According to r2SCAN+rVV10, As1 Au1 S1 in Pca2₁ (calculated at 300 K) has a lattice thermal conductivity of 13 W/m·K, an isotopically pure lattice thermal conductivity of 13 W/m·K, a lattice thermal conductivity of a polycrystal with 100 nm grains of 6.2 W/m·K, a phononic thermal diffusivity of 7.5 mm²/s, a heat capacity at constant volume (Cv) of 1.75 MJ/(m³ K) and a specific-heat-weighted anharmonic phonon linewidth in percent of frequency of 0.79.
According to r2SCAN+rVV10 and r2SCAN, Ag2 Ba1 Ge1 S3 Te1 in P1 (remark: signs depend on the cell's orientation) has an e21 coefficient of 0.03 C/m², an e22 coefficient of -0.39 C/m², an e23 coefficient of 0.14 C/m², an e24 coefficient of 0.12 C/m², an e25 coefficient of -0.01 C/m² and an e26 coefficient of 0.28 C/m².
According to r2SCAN, AgBS2 in P21 has a specific heat at constant volume at 298 K of 0.437 J g⁻¹ K⁻¹.
According to r2SCAN, As2 Cr1 in C2/m has a ΔEf of -0.09 eV per atom.
At the r2SCAN level, Ca1 Mn2 N1 P1 in Cmcm shows an energy above hull (E_hull) of 0.0 meV atom⁻¹, a cohesive energy of 4.31 eV per atom and a crystallographic density Dx of 4.46 g cm⁻³.
According to r2SCAN, Sr2ZnSi2O7 in P-421m has a position of the strongest Raman peak of 899 cm^-1, an area fraction of the most intense Raman line in per cent of 27, a Raman efficiency (strongest line) of 23 ×10⁻⁹ per cm per sr, a Raman scattering efficiency integrated over the whole spectrum of 86 ×10⁻⁹ per cm per sr and a Tr(ε∞)/3 of 2.83.
At the HSE06 with spin–orbit coupling level, p-type conduction in Sb2 Ta1 in C2/m shows a thermoelectric power (TEP) at 300 K with doping of 1e+18 per cubic centimetre of -15 μV K⁻¹, a thermoelectric power (TEP) at 300 K with doping of 1e+19 per cubic centimetre of -14 μV K⁻¹, a thermoelectric power (TEP) at 300 K with doping of 1e+20 per cubic centimetre of 0 μV K⁻¹ and a thermoelectric power (TEP) at 300 K with doping of 1e+21 per cubic centimetre of 25 μV K⁻¹.
According to r2SCAN, HfV2O7 in Pa-3 (remark: without LO-TO splitting) has a highest-frequency Γ mode without LO–TO splitting of 1055 cm^-1.